Compound  Space group  Method  Density-of-states mass of the electrons [mₑ]  Electron mass in the lightest direction [mₑ]  Electron mass in the heaviest direction [mₑ]  Electrons' distance to the next band at their edge [eV]  Density-of-states mass of the holes [mₑ]  Hole mass in the lightest direction [mₑ]
In3VSe4  I-43m  DFT (r2SCAN)  5.099  1.66  1.66  0.26  6.59  2.017
P-Cu2WS4  -  r2SCAN+rVV10  1.74  0.78  1.33  0.72  2.17  1.15
LiBa2AgAs2  P-6m2  r2SCAN+rVV10  1.25  0.32  1.18  0.20  0.53  0.21
TlAlO2  R32  DFT (r2SCAN)  3.00  0.43  4.55  1.66  1.44  1.03